Simulation summary

RPA, on RPBE's structures gives Sc2Ni2Tl (010) in Cmmm, No. 65 (sites: 1) a F adsorption energy (RPA) of -2.51 eV.
the study of adsorption in the RPA (on RPBE's orbitals and r2SCAN's structures) predicts that CaC2-type BaO2 (001) (sites: 1) has a F adsorption energy (RPA) of 0.95 eV.